G0W0@ωB97X-D3(BJ)//ωB97X-D3(BJ) run on gaseous SiMe3(acac), name: (acetylacetonato)trimethylsilane (remark: not checked against measurements) finished: binding energy of occupied level 23 (counted from the highest, with levels of like energy grouped) = 22.5 eV, binding energy of occupied level 24 (counted from the highest, with levels of like energy grouped) = 23.3 eV, binding energy of occupied level 25 (counted from the highest, with levels of like energy grouped) = 23.9 eV, binding energy of occupied level 26 (counted from the highest, with levels of like energy grouped) = 24.8 eV, binding energy of occupied level 27 (counted from the highest, with levels of like energy grouped) = 31.6 eV